Formula, Space group, Theory, Mean interband ε2 from 800 to 2500 nm
Mo2OsB2, Pnnm, r2SCAN, 62
PtCu8Au2, #71, r2SCAN, 30
BaMgSn2, #62, r2SCAN, 17
Ca3NiIn3Si2, #189, r2SCAN, 23
Y2IrPtGa4, #38, r2SCAN, 23
LaPd2SnP, P4/nmm, r2SCAN, 27
ScPtCu, #63, r2SCAN, 18
LaNi3Pt2, #65, r2SCAN, 42
Sc3SbTe2, Immm, r2SCAN+rVV10, 5.1
LaCo2Al2B, P4/mmm, r2SCAN, 23
BaCuBi2, P4/nmm, r2SCAN+rVV10, 10
Zr3Cu2Al4, #12, r2SCAN, 27
ScPt5Al, #123, r2SCAN, 27
Ti2Rh5Sn, #55, r2SCAN, 31
TiCrMn2, #123, r2SCAN, 21
Sr2Ag3Al5, #72, r2SCAN, 34
LaNi2Pt, #166, r2SCAN, 23
TaW3B4, #25, r2SCAN, 44
Ca2Pd6Ge, #164, r2SCAN, 28
YB2C, #135, r2SCAN, 26
CaAu2Ga2, #139, r2SCAN, 28
YRhGe3, #31, r2SCAN, 43
Sc3Zn5, #139, r2SCAN, 39
Nb2Rh2In, #127, r2SCAN, 38